Calculated properties

When Si on Ge's site next to a vacancy of Ge in diamond-cubic Ge [Fd-3m] (net spin 1 μB at charge -1 and 2 μB at charge -2) is calculated with hybrid DFT (HSE06) (remark: the spin is unsure; the pair isn't bound at some charges; the carrier changes its orbital on the way; such barriers missed their lab check, and real ones can be far lower), the ΔEb for electron capture, q = -1 (classical, from potential energy curves along the configuration coordinate) is 0.20 eV.
We ran DFT (r2SCAN) on substitutional N on an O site near the amorphous HfO2/amorphous SiO2 interface (site with 1 Hf and 1 Si neighbors in amorphous HfO2, 0.7 Å away from interface 1) (remark: one site in one model; not converged with the cell's size; the same calculation in HSE06 missed its lab check) and found that its U_eff = E(q+1) + E(q−1) − 2E(q) at q = +1 is 0.51 eV.
We ran TASK on r²SCAN+rVV10 geometries on 2H-MoSe2 (P63/mmc) with a substitutional Cl_Se density of 5.0×10²⁰ cm⁻³ (1.56% of the Se sublattice) (bulk layered crystal, periodic neutral dopants, undoped r2SCAN+rVV10 lattice, site symmetry 3m, no SOC) (remark: not checked against measurements; another form is close in energy, and other methods may prefer it; its carriers are neither clearly free nor bound) and found that its calculated mean energy of the in-gap dopant band (majority spin, VBM = 0) is 1.13 eV, its calculated lower edge of the majority-spin in-gap impurity band relative to the VBM is 1.02 eV, its calculated highest energy of the dopant-induced gap band in the majority spin channel with respect to the VBM is 1.25 eV, its majority-spin in-gap impurity band (IB) filling factor is 66 %, its weight of the majority-spin in-gap impurity states on the Cl site is 5 % and its in-gap IB weight on the NN atoms of Cl (majority spin, ↑) is 55 %.
When the gas-phase dissociative electron attachment e⁻ + Ge(allyl)Cl3 → GeCl3 + allyl⁻ is calculated with CCSD(T)//ωB97X-D3(BJ) (remark: not checked against measurements), the 0 K thermochemical threshold energy is 2.33 eV.